DFT (r2SCAN) gives MgNiAl4 in Pmma an ε″ (interband, 0.5 eV) of 35, an ε″ (interband, 0.75 eV) of 45, an ε″ (interband, 1 eV) of 52, an ε″ (interband, 1.25 eV) of 42, an ε″ (interband, 1.5 eV) of 40 and an ε″ (interband, 2 eV) of 40. DFT (r2SCAN) gives V6NiSi in Pm-3 an ε″ (interband, 3 eV) of 18 and an ε″ (interband, 5 eV) of 11. DFT (r2SCAN) gives Ca3Y3Pt4 in Amm2 an ε″ (interband, 0.5 eV) of 73, an ε″ (interband, 0.75 eV) of 45, an ε″ (interband, 1 eV) of 34, an ε″ (interband, 1.25 eV) of 28, an ε″ (interband, 1.5 eV) of 21 and an ε″ (interband, 2 eV) of 11. DFT (r2SCAN) predicts that MgAuIn2 in Cmcm has an ε″ (interband, 0.5 eV) of 46, an ε″ (interband, 0.75 eV) of 49, an ε″ (interband, 1 eV) of 48, an ε″ (interband, 1.25 eV) of 42, an ε″ (interband, 1.5 eV) of 43 and an ε″ (interband, 2 eV) of 35. r2SCAN+rVV10 predicts that Ba2SnBiP in P2_1/m has an ε″ (interband, 0.5 eV) of 1.4, an ε″ (interband, 0.75 eV) of 3.9, an ε″ (interband, 1 eV) of 5.2, an ε″ (interband, 1.25 eV) of 6.2, an ε″ (interband, 1.5 eV) of 7.3 and an ε″ (interband, 2 eV) of 9.8. DFT (r2SCAN) gives La3Pt2Si4 in C2/m an ε″ (interband, 0.5 eV) of 58, an ε″ (interband, 0.75 eV) of 38, an ε″ (interband, 1 eV) of 25, an ε″ (interband, 1.25 eV) of 23, an ε″ (interband, 1.5 eV) of 16 and an ε″ (interband, 2 eV) of 11. DFT (r2SCAN) predicts that Ca3Ni2P3 in Cmcm has an ε″ (interband, 3 eV) of 8.4 and an ε″ (interband, 5 eV) of 6.5. DFT (r2SCAN) predicts that Ti3GaC in C2/m has an ε″ (interband, 3 eV) of 13 and an ε″ (interband, 5 eV) of 10. DFT (r2SCAN) gives Ca2Au2Al in C2/m an ε″ (interband, 3 eV) of 5.7 and an ε″ (interband, 5 eV) of 5.0. DFT (r2SCAN) predicts that SrRhP in P2_13 has an ε″ (interband, 0.5 eV) of 34, an ε″ (interband, 0.75 eV) of 31, an ε″ (interband, 1 eV) of 32, an ε″ (interband, 1.25 eV) of 24, an ε″ (interband, 1.5 eV) of 16 and an ε″ (interband, 2 eV) of 17. DFT (r2SCAN) predicts that CuAuZn2 in I-4m2 has an ε″ (interband, 3 eV) of 11 and an ε″ (interband, 5 eV) of 4.8. DFT (r2SCAN) predicts that PtAg2Ga8 in C2/m has an ε″ (interband, 0.5 eV) of 106, an ε″ (interband, 0.75 eV) of 69, an ε″ (interband, 1 eV) of 50, an ε″ (interband, 1.25 eV) of 42, an ε″ (interband, 1.5 eV) of 42 and an ε″ (interband, 2 eV) of 36. DFT (r2SCAN) predicts that CaLa3Al8 in R3m has an ε″ (interband, 3 eV) of 15 and an ε″ (interband, 5 eV) of 7.0. DFT (r2SCAN) gives Pd4Pt3Cu2 in C2/m an ε″ (interband, 3 eV) of 11 and an ε″ (interband, 5 eV) of 5.0. DFT (r2SCAN) predicts that BaIr2Zn2B in P4/mmm has an ε″ (interband, 3 eV) of 14 and an ε″ (interband, 5 eV) of 6.7. DFT (r2SCAN) gives YAu3Al3 in P2_1/m an ε″ (interband, 0.5 eV) of 71, an ε″ (interband, 0.75 eV) of 49, an ε″ (interband, 1 eV) of 44, an ε″ (interband, 1.25 eV) of 28, an ε″ (interband, 1.5 eV) of 20 and an ε″ (interband, 2 eV) of 16.